Formula & Space group & Method & Remark & Highest-frequency Γ mode without LO–TO splitting [cm^-1] \\
\hline
ZrScSi & P4/nmm & PBEsol & without LO-TO splitting & 314 \\
SnTi$_{2}$ZrSe$_{8}$ & C2/m & rVV10 & without LO-TO splitting & 255 \\
Ga$_{2}$Sr$_{2}$Ge & C2/m & PBEsol & without LO-TO splitting & 265 \\
ordered In$_{0.4}$Al$_{0.6}$Sb & Imm2 & PBEsol & without LO-TO splitting & 312 \\
MnV$_{10}$ & C2/m & SevenNet-l3i5 (machine-learned potential) & without LO-TO splitting & 230 \\
SnNiRhLaAs & P4/nmm & PET-OMat-S (machine-learned potential) & without LO-TO splitting & 226 \\
ordered MgBr$_{0.5}$I$_{1.5}$ & Pm & PET-MAD-S 1.6+D3(BJ) (machine-learned potential) & without LO-TO splitting & 275 \\
V$_{2}$Sc & I4/mmm & SevenNet-l3i5 (machine-learned potential) & without LO-TO splitting & 235 \\
TlLiCl$_{4}$ & C2/m & MACE-MPA-0+D3(BJ) (machine-learned potential) & without LO-TO splitting & 300 \\
Ni$_{3}$CoRu$_{2}$ & P3m1 & PET-OMat-S (machine-learned potential) & without LO-TO splitting & 282 \\
Tl4ZrTe4 & C2/m & PBEsol & without LO-TO splitting & 155 \\
GaZn$_{2}$PN$_{4}$ & I$\bar{4}$ & r²SCAN & without LO-TO splitting & 884 \\
Sc$_{2}$Ba$_{2}$Sb$_{2}$P & I4/mmm & MACE-MPA-0 (machine-learned potential) & without LO-TO splitting & 413 \\
SnHg3Se4 & Pmn21 & SevenNet-0 (machine-learned potential) & without LO-TO splitting & 143 \\
YSc2N3 & P4/nmm & MACE-MPA-0 (machine-learned potential) & without LO-TO splitting & 612 \\
TlNa$_{2}$PO$_{4}$ & I$\bar{4}$2m & MACE-MPA-0 (machine-learned potential) & without LO-TO splitting & 913 \\
W$_{2}$TaTi & F$\bar{4}$3m & MACE-MPA-0 (machine-learned potential) & without LO-TO splitting & 248 \\
Ge$_{3}$AsP$_{2}$ & C2/m & rVV10 & without LO-TO splitting & 344 \\
RhWNb$_{6}$ & I4/mmm & PBEsol & without LO-TO splitting & 245 \\
NiMo$_{4}$Ta$_{5}$ & P4/mmm & SevenNet-0 (machine-learned potential) & without LO-TO splitting & 164 \\
NbHf$_{4}$N$_{4}$ & I4/m & PBEsol & without LO-TO splitting & 587 \\
SnAg$_{2}$S$_{2}$Te & Cmc2$_{1}$ & SevenNet-0 (machine-learned potential) & without LO-TO splitting & 302 \\
PtRh$_{2}$Ru & I$\bar{4}$m2 & PBEsol & without LO-TO splitting & 222 \\
AgBiF4 & I41md & PBEsol & without LO-TO splitting & 458 \\